First-principles data

* tetragonal InAg$_2$BS$_4$ (I$\bar{4}$): DFT (PBEsol) formation energy -0.4 eV/atom
* trigonal Ga$_3$In$_2$ScN$_6$ (P3m1): MACE-MPA-0 (machine-learned potential) formation energy -0.5 eV/atom
* Ag2ZnAsSe4 (I-4): BEEF-vdW (remark: doubtful: it includes the strain energy of another functional's geometry) formation energy -0.2 eV/atom
* trigonal Sn$_2$Cu$_3$Ni$_6$Sb (P$\bar{3}$m1): DFT (PBEsol) formation energy -0.2 eV/atom
* LuScTa2O8 (P2): DFT (r2SCAN) formation energy -3.5 eV/atom
* Ca2Mg10AlGa3 (C2): BEEF-vdW (remark: doubtful: it includes the strain energy of another functional's geometry) formation energy -0.1 eV/atom
* tetragonal CuPd$_2$V (P4/mmm): DFT (LDA) (remark: doubtful: it includes the strain energy of another functional's geometry) formation energy -0.2 eV/atom
* NaLi2Ca6N3Te3 (C2/m): PET-OMAD-S+D3(BJ) (machine-learned potential) formation energy -1.2 eV/atom
* monoclinic Bi$_2$CuS$_4$ (C2/m): DFT (PBEsol) formation energy -0.3 eV/atom
* tetragonal BiAgF$_4$ (P4/mmm): DFT (r2SCAN) formation energy -2.1 eV/atom
* orthorhombic AgScSe$_2$ (P2$_1$2$_1$2$_1$): MACE-MPA-0+D3(BJ) (machine-learned potential) formation energy -1.1 eV/atom
* triclinic Be$_4$Si$_3$GeP$_2$Sb$_2$As$_4$ (P1): MACE-MPA-0 (machine-learned potential) formation energy -0.1 eV/atom
* orthorhombic CaSr$_2$Ba$_3$ (Cmmm): DFT (PBEsol) formation energy 0.0 eV/atom
* monoclinic AlIn$_7$P$_4$As$_4$ (Pm): hybrid DFT (HSE06) formation energy -0.4 eV/atom
* rhombohedral GaIn$_3$P$_2$Sb$_2$ (R3m): DFT (LDA) (remark: doubtful: it includes the strain energy of another functional's geometry) formation energy -0.1 eV/atom
* BaZnSe2 (Pnma): DFT (PBEsol) formation energy -1.3 eV/atom